First-principles data

Crystal & Space group & System & Theory & Remark & Result \\
\hline
ZnSO4 & Cmcm & - & r2SCAN & - & net magnetic moment 0.00 μB per atom \\
YZrRe₄ & P3̄m1, #164 & - & PBE & - & volume 18.2 Å³ per atom \\
DyCuSi & P6₃/mmc, #194 & Hᵢ center & r2SCAN & 4f moments left out & binding energy of one added H atom 0.19 eV; volume that one added H atom takes up 2.7 Å³; change of the cell's net moment with one H atom added 0.00 μB \\
MgPt₂TiO₄ & C2/m, #12 & - & r2SCAN & - & net magnetic moment 0.00 μB per atom \\
BaI₂ & Fm3̄m, #225 & - & r2SCAN & - & shear modulus 8 GPa; Young's modulus 21 GPa \\
monoclinic HfO₂(1̄11) surface with an additional 2 F and 1 H (configuration 782706) & - & - & PBEsol & - & energy from the start -0.51 eV \\
La2Ru & I4/mcm & - & PBE & - & net magnetic moment 0.00 μB per atom \\
Pd4Se & P-421c & (100) surface & RPBE & - & adsorption energy of O by RPBE 1.36 eV; adsorption energy of O less that of OOH by RPBE -2.37 eV; adsorption energy of OOH by RPBE 3.73 eV \\
ZrF & R3̄m, #166 & - & r²SCAN+rVV10 & - & volume 16.3 Å³ per atom \\
CaIn & Pm-3m & - & r2SCAN & - & density 4.55 g/cm³; energy above competing phases 7 meV/atom; cohesive energy 2.82 eV/atom; states at Fermi level 0.43 per eV per atom \\
MOF-74(Mg) with 2 out of 6 Mg atoms replaced by Mn and Cl on the aromatic rings & - & - & r²SCAN-D4 & - & binding of PH3 73.2 kJ/mol; density 1.24 g/cm³; largest sphere that passes 8.5 Å \\
Si–NH–Si dimer with H₃CO on the left and NH₂ on the right at −1% applied strain & - & - & PBE & - & strain and crowding energy 0.16 eV per dimer; ionisation energy 3.46 eV \\
NV⁻ in 3C-SiC at (−1, −1, −1)% strain & - & - & ΔSCF r²SCAN & - & zero-phonon line 1.071 eV \\
TiF₄ & I4/mmm, #139 & - & r2SCAN & - & net magnetic moment 0.00 μB per atom \\
SiC: 4H-SiC with 1 C, 2 N and 1 P added, and 3 Si removed, structure dfdfcf & - & - & PBEsol & - & energy from the start -1.49 eV \\
(010)-oriented NaBOTe surface & Cmc2₁, #36 & - & r²SCAN+rVV10 & - & ionization potential 4.47 eV \\